Computed values

PdFe3CuNi2 (space group P1) was studied in HSE (remark: doubtful: it includes the strain energy of another functional's geometry), where its energy of mixing from PdCu4Ni2 and PdFe4Ni2 in the P-1 structure equals -32.04 meV/atom.